First-principles data

r2SCAN on HSE06 geometries gives a defect pair of interstitial F and a substitutional Ti impurity at the Hf site in m-hafnium dioxide (charge -2, spin 1/2, about C1 symmetry, nucleus: Ti with 7 O at 1.97 to 2.39 Å, part of the defect and with the most spin) (remark: not checked against measurements) a C_Q(⁴⁷Ti) of 36.4 MHz.